Computed values

| compound | space group | theory | longitudinal acoustic velocity (polycrystalline average) [km/s] | polycrystalline transverse sound velocity [km/s] | Debye temperature from elastic constants [K] | lab value |
|---|---|---|---|---|---|---|
| rock-salt LaSe | Fm-3m | PET-OMAD-S (machine-learned potential) | 4.085 | 1.688 | 188.9 | Debye temperature 231 K (NaCl type, calorimetric, from specific heat at helium temperatures) |